PbSb (P63/mmc) by DFT-r2SCAN => enthalpy of formation 0.05 eV atom⁻¹
Mn4FeGe3 (P-31m) by DFT-r2SCAN => enthalpy of formation -0.18 eV atom⁻¹
Na5AgP2 (Pmn21) by DFT-r2SCAN => enthalpy of formation -0.42 eV atom⁻¹
Mg2SnTa2O9 (C2/c) by DFT-HSE06 => enthalpy of formation -2.60 eV atom⁻¹
Tm5Pb3Ge (C2/m) by DFT-r2SCAN => enthalpy of formation -0.75 eV atom⁻¹
Mo3O8 (Cmmm) by DFT-r2SCAN => enthalpy of formation -2.08 eV atom⁻¹
HgBe4I10 (P1) by DFT-r2SCAN => enthalpy of formation -0.59 eV atom⁻¹
LuBi3O6 (Pc) by DFT-r2SCAN => enthalpy of formation -1.88 eV atom⁻¹
CrRh3O6 (R-3) by DFT-r2SCAN => enthalpy of formation -1.26 eV atom⁻¹
WOsB4 (P-6m2) by DFT-r2SCAN => enthalpy of formation -0.30 eV atom⁻¹
V4Re3Os (Im-3m) by DFT-PBEsol => enthalpy of formation -0.34 eV atom⁻¹
PtGe3O8 (Cmmm) by DFT-HSE06 => enthalpy of formation -1.39 eV atom⁻¹
ScNi2Si (P63/mmc) by DFT-r2SCAN => enthalpy of formation -0.75 eV atom⁻¹
Ti2BO (Cmcm) by DFT-r2SCAN => enthalpy of formation -1.83 eV atom⁻¹
HfNb4N (P4/nmm) by DFT-r2SCAN => enthalpy of formation -0.60 eV atom⁻¹
Th(TeO3)2 (P21/c) by r2SCAN+rVV10 => enthalpy of formation -2.18 eV atom⁻¹